Q: What does MVS give for In3GaP3Bi in Cm, no. 8 (remark: doubtful: so small a gap may close between the k-points)?
A: The calculated bandgap energy is 0.04 eV.

Q: What does HSE06 give for Cu4Ca4SbAs3 in I4mm, no. 107 (at 20 gigapascals)?
A: The calculated bandgap energy is 0.00 eV.

Q: What does DD-RSH-CAM give for CdSrOSe in P63mc, no. 186 (at the lattice parameters of BaCdOSe)?
A: The calculated bandgap energy is 2.98 eV.

Task: estimate the ωB97X result for double perovskite strontium aluminum tantalate (under uniaxial strain of +1.2% in the [001] direction).
Answer: calculated bandgap energy 10.36 eV

Q: What does GW (G₀W₀@r²SCAN) give for AlInNa2Se3S in P1, no. 1?
A: The calculated bandgap energy is 3.75 eV.

Q: What does r²SCAN give for AuPtCaSr in C2, no. 5?
A: The calculated bandgap energy is 0.00 eV.

Q: What does DD-r²SCANH give for defect chalcopyrite cadmium indium telluride?
A: The calculated bandgap energy is 1.85 eV.
Experiment gives CdIn2Te4 (I-4) a band gap of 1.15 eV (indirect).

Q: What does PBEsol give for Ba2CN2Br2 in C2/m (-1% biaxial strain in the (001) plane)?
A: The calculated bandgap energy is 3.92 eV.

Task: estimate the DD-RSH-CAM result for Al2GaInN4 in C2/m, no. 12 (at 5 gigapascals).
Answer: calculated bandgap energy 4.04 eV

Task: estimate the HSE12 result for Y3Sb2Te in P-3m1, no. 164.
Answer: calculated bandgap energy 0.00 eV

Q: What does rSCAN give for Al2TiSr3O9 in P-3m1, no. 164?
A: The calculated bandgap energy is 0.00 eV.

Task: estimate the HSE06 result for Pt5CdSb in P4/mmm, no. 123.
Answer: calculated bandgap energy 0.00 eV

Q: What does PBEsol give for In2SSe2 in Cm, no. 8?
A: The calculated bandgap energy is 0.66 eV.

Task: estimate the HISS+SOC result for NiSc2La in P4/mmm, no. 123.
Answer: calculated bandgap energy 0.00 eV

Q: What does rMS-RPBEl give for AlIn4P4As in I-4m2, no. 119 (at 1 gigapascals)?
A: The calculated bandgap energy is 1.01 eV.

Task: estimate the PBE0-1/3 result for Sn2Pb2Se2TeS in Cm, no. 8.
Answer: calculated bandgap energy 1.42 eV

Task: estimate the r²SCAN result for AlGaSb2 in I-42d, no. 122.
Answer: calculated bandgap energy 1.11 eV

Q: What does HSE06+D3 give for LiYCl4 in C2/m (-1% uniaxial strain along [010])?
A: The calculated bandgap energy is 5.19 eV.

Q: What does HSE06 give for InAlP2 in P3m1 (+3% biaxial strain in the (0001) plane, other dimensions held)?
A: The calculated bandgap energy is 2.10 eV.
As measured, Al0.5In0.5P (alloy, F-43m) has a smallest direct gap of 2.61 eV (film, 6e+17 carriers per cm³, p-type cladding layer in laser structure, photoreflectance).

Task: estimate the r²SCAN+SOC result for Pt5IrNb2 in I4/mmm, no. 139 (-3% [100] uniaxial strain, lateral dimensions fixed).
Answer: calculated bandgap energy 0.00 eV

Q: What does evGW0@r²SCAN give for Zn2HgSTe2 in Imm2?
A: The calculated bandgap energy is 1.26 eV.

Task: estimate the HSEsol result for Al3P2Sb in I-4m2, no. 119 (+2% biaxial strain parallel to (001), zero out-of-plane strain).
Answer: calculated bandgap energy 1.67 eV

Task: estimate the DD-RSH-CAM result for MgRb2SiSe4 in I-42m, no. 121 (at the lattice parameters of Rb2MgSiS4).
Answer: calculated bandgap energy 4.54 eV

Q: What does HISS give for Pt2TaS5Te in Cm, no. 8?
A: The calculated bandgap energy is 0.00 eV.

Q: What does r²SCAN give for Na2SrSe2 in P-3m1?
A: The calculated bandgap energy is 3.04 eV.

Q: What does evGW0@r²SCAN give for AlB3N4 in P-4m2 (-1.5% uniaxial strain along [110])?
A: The calculated bandgap energy is 4.80 eV.

Q: What does HISS+SOC give for WV in Fd-3m, no. 227?
A: The calculated bandgap energy is 0.00 eV.

Q: What does PBEsol give for Ba2STe in R-3m, no. 166?
A: The calculated bandgap energy is 1.43 eV.

Task: estimate the CAM-B3LYP result for zinc blende beryllium telluride (under uniaxial strain of -1.5% in the [110] direction).
Answer: calculated bandgap energy 5.35 eV
When unstrained BeTe (F-43m) is measured, the band gap is 2.8 eV.

Q: What does HSE06+D3(BJ) give for ZnS in R-3m?
A: The calculated bandgap energy is 3.11 eV.
When ZnS (sphalerite, F-43m) is measured, the band gap is 3.6 eV (at Γ).

Task: estimate the HISS+SOC result for Al3Pt2W2Ti in P4mm, no. 99.
Answer: calculated bandgap energy 0.00 eV

Task: estimate the DD-r²SCANH result for V2ScYO8 in I-4, no. 82.
Answer: calculated bandgap energy 4.62 eV